| crystal | symmetry | theory | result |
|---|---|---|---|
| hexagonal MgNa2Sn | P63/mmc | r²SCAN | Na phonon band center 135 cm-1; Mg phonon band center 191 cm-1; Sn phonon band center 91 cm-1 |
| rhombohedral Cr3Mg2MnS8 | R-3m | r²SCAN | Mg phonon band center 261 cm-1; Mn phonon band center 191 cm-1; Cr phonon band center 232 cm-1; S phonon band center 251 cm-1 |
| PtGe2Te2S2 | C2/m | r2SCAN+rVV10 | Pt phonon band center 135 cm-1; Ge phonon band center 177 cm-1; Te phonon band center 133 cm-1; S phonon band center 212 cm-1 |
| trigonal In2Mg2Te5 | P-3m1 | r2SCAN+rVV10 | Mg phonon band center 185 cm-1; In phonon band center 116 cm-1; Te phonon band center 94 cm-1 |